[B2GP-PLYP-D3(BJ)//ωB97X-D3(BJ)] reaction GeHI₃(g) + e⁻ → GeHI₂(g) + I⁻(g) (remark: not checked against measurements): reaction threshold energy from thermochemistry at 0 K = -0.35 eV
[B2GP-PLYP-D3(BJ)//ωB97X-D3(BJ)] the gas-phase dissociative ionization e⁻ + AsH2(NHtBu) → AsH(NHtBu)⁺ + H + 2 e⁻ (remark: not checked against measurements): reaction threshold energy from thermochemistry at 0 K = 9.40 eV
[CCSD(T)//ωB97X-D3(BJ)] gas-phase DEA reaction CH₂BrI + e⁻ → CH₂Br⁻ + I (remark: not checked against measurements): reaction threshold energy from thermochemistry at 0 K = 1.20 eV
[PBE0-D3(BJ)//ωB97X-D3(BJ)] dissociative electron attachment to gas-phase B(SH) giving B⁻ + SH (remark: not checked against measurements): reaction threshold energy from thermochemistry at 0 K = 3.65 eV
[r2SCAN-D4//ωB97X-D3(BJ)] the gas-phase dissociative electron attachment e⁻ + nacnac → CH3NC(CH3)CHCCH3⁻ + NMe, parent molecule: the neutral radical of the N,N'-dimethyl-2,4-pentanediiminato ligand (remark: not checked against measurements): reaction threshold energy from thermochemistry at 0 K = 2.90 eV
[ωB97M-V//ωB97X-D3(BJ)] gas-phase dissociative ionization e⁻ + Fe(C4H6)(CO)3 → Fe(CO)3⁺ + 1,3-C4H6 + 2 e⁻, ligand: butadiene (remark: not checked against measurements; far from the other functionals): reaction threshold energy from thermochemistry at 0 K = 8.95 eV
[B2GP-PLYP-D3(BJ)//ωB97X-D3(BJ)] gas-phase dissociative electron attachment e⁻ + AcOMe → CH3C(O)OCH2 + H⁻, parent molecule: methyl acetate (remark: not checked against measurements; a structure keeps a stray imaginary mode): reaction threshold energy from thermochemistry at 0 K = 3.60 eV
[B2GP-PLYP-D3(BJ)//ωB97X-D3(BJ)] dissociative attachment (e + GaBr → Ga⁻ + Br, gas phase) (remark: not checked against measurements; an atom's spin-orbit lowering may be too small): reaction threshold energy from thermochemistry at 0 K = 4.01 eV
[PBE0-D3(BJ)//ωB97X-D3(BJ)] the gas-phase ion-pair formation e⁻ + InMe(OiPr) → In(OiPr)⁺ + CH3⁻ + e⁻ (remark: not checked against measurements): reaction threshold energy from thermochemistry at 0 K = 8.81 eV
[B2GP-PLYP-D3(BJ)//ωB97X-D3(BJ)] the gas-phase dissociative electron attachment e⁻ + Ru(allyl)I(CO)3 → RuI(CO)3 + allyl⁻ (remark: not checked against measurements): reaction threshold energy from thermochemistry at 0 K = 2.41 eV
[CCSD(T)//ωB97X-D3(BJ)] reaction CF₃CHFCHF₂(g) + e⁻ → CF₃CHFCHF⁺(g) + F(g) + 2e⁻, parent molecule: 1,1,1,2,3,3-hexafluoropropane: reaction threshold energy from thermochemistry at 0 K = 14.02 eV
[ωB97M-V//ωB97X-D3(BJ)] gas-phase DEA channel InH(OH₂) + e⁻ → In(OH₂)⁻ (as loosely bound fragments) + H (remark: not checked against measurements): reaction threshold energy from thermochemistry at 0 K = 2.18 eV